## CsBiCdBr6 (P312)
r²SCAN shifted to the HSE06 gap + SOC results
threshold energy for direct absorption of 1 per micrometer: 3.29 eV
calculated absorption threshold measured from the band-gap energy: 0.02 eV
threshold energy for direct absorption of 10 per micrometer: 3.35 eV
direct absorption coefficient at 589 nm: 0.00 per μm
maximum theoretical PV efficiency for a 0.5-micrometer-thick absorber (direct absorption only): 2.3 %

## Sc4PS2 (Cmcm)
DFT (r2SCAN) results
interband ε2 at 0.5 eV: 69
interband ε2 at 0.75 eV: 40
interband ε2 at 1 eV: 29
interband ε2 at 1.25 eV: 20
interband ε2 at 1.5 eV: 14
interband ε2 at 2 eV: 11

## LaY2Pd2Al7 (R-3m)
DFT (r2SCAN) results
palladium electric field gradient (Vzz): -1.81 ×10²¹ V/m²
Pd-site field-gradient asymmetry parameter: 0.00
magnitude of the Pd quadrupole coupling constant: 28.9 MHz
highest NQR transition frequency for Pd: 8.66 MHz

## TaTcS4 (Pm)
r²SCAN+rVV10 results
in-plane electron effective mass: 2.3 m0
density-of-states mass of conduction electrons: 8.7 m0
effective density of states for electrons at room temperature: 6.4e+20 per cm³
energy of the next conduction band above the lowest one: 1.13 eV
mh: 0.94 m0
in-plane hole mass: 0.77 m0